Computed values

formula, symmetry, method, result
Ba-Au-In compound Ba2Au2In, #15, r2SCAN, states at Fermi level with spin-orbit coupling 0.61 per eV per atom
Pb2Pt3O8 (lead platinum oxide), #12, r2SCAN+rVV10, mean electron effective mass 1.20 m_e
Ca-La-Sn compound CaLa3Sn2, #72, r2SCAN, mean Bader basin volume (Ca) 16.5 Å³; mean Bader basin volume (La) 30.3 Å³; mean Bader basin volume (Sn) 48.3 Å³
Mg-Cu-Zn compound Mg2Cu2Zn, #15, r2SCAN, "electrons per atom (filled shells, Cu 3d) 9.8; band centre from the Fermi level (filled shells, Cu 3d) -3.34 eV; electrons per atom (filled shells, Zn 3d) 10; band centre from the Fermi level (filled shells, Zn 3d) -7.58 eV"
Y3O2F5, #62, r2SCAN+SOC, valence spin splitting 0.00 meV; valence spin splitting coefficient α 0.00 eV Å; conduction spin splitting 0.00 meV; conduction spin splitting coefficient α 0.00 eV Å
CaAg2TeS4, #74, r2SCAN, permittivity at 633 nm (ε1) 11; permittivity at 633 nm (ε2) 14
Mg-Ga compound Mg5Ga, #65, r2SCAN, states at the Fermi level per eV per atom of its element (Ga 4s) 0.057; states at the Fermi level per eV per atom of its element (Ga 4p) 0.58
Sc-Ni-Rh compound ScNi4Rh, #216, r2SCAN, absorption of a small sphere in water (400 to 700 nm) 14 μm²/μm³; absorption of a small sphere in water (700 to 1350 nm) 3.7 μm²/μm³